Simulation summary

Crystal	System	Theory	Remark	Ti 2p3/2 relative binding energy (substrate line set to zero) [eV]	Ti 2p3/2 BE shift from the substrate line (initial-state part only) [eV]	Final-state contribution to the Ti 2p3/2 core-level shift relative to the substrate peak [eV]
bare C54-TiSi2(001)	surface Ti atom (bonded to 8 Si, and to F of the adsorbate; 0.1 Å above the adsorbate-free surface's top heavy atom; one of 2 alike) beside reacted hexafluorobutadiene (split into C4F3 (on Si and Ti) and 3 × F (on Ti)), coverage 0.64 per nm²	r2SCAN ΔSCF on r2SCAN+rVV10 geometries	its lab check passed, but had no case like this; the thin slab distorts; the surface is metastable, as it has a lower form; other products may be lower	1.11	1.31	-0.20
clean TiN(100) slab	surface Ti atom (bonded to 5 N, and to Pt of the adsorbate; 0.2 Å above the adsorbate-free surface's top heavy atom) beside intact adsorbed Pt(MeCp)Me3, at a coverage of 0.86/nm²	r2SCAN ΔSCF on r2SCAN+rVV10 geometries	its lab check passed, but had no case like this; partly dissociated, with a bond stretched by over 18%	0.72	0.61	0.11